Calculated properties

compound & symmetry & theory & result \\
\hline
Mg(OH)F & Pnma & r2SCAN & band gap pressure coefficient 69.8 meV/GPa; calculated hydrostatic deformation potential of the gap (dE_g/dlnV) -5.09 eV; calculated rate of change of the minimum vertical gap with the natural logarithm of volume -5.09 eV; inverse volume compressibility 72.9 GPa \\
MnTa2S6 & P-1 & r²SCAN+rVV10 & band gap pressure coefficient -131 meV/GPa; calculated hydrostatic deformation potential of the gap (dE_g/dlnV) 3.63 eV; calculated rate of change of the minimum vertical gap with the natural logarithm of volume 3.32 eV; volume dependence of the magnetic moment, ∂ln m/∂ln V 0.11; inverse volume compressibility 27.8 GPa \\